Simulation summary

| Compound | Case | Method | Remark | Quadrupole coupling C_Q of ¹¹⁵In [MHz] |
|---|---|---|---|---|
| a-InGaZnO4 at a low density of 5.24 g/cm³ | In atom (bonded to 5 O at 2.08 to 2.21 Å), no defects, quench #4 | LAK on r2SCAN geometries | such values missed their lab check, which had only other elements; a learned potential made the glass | 284 |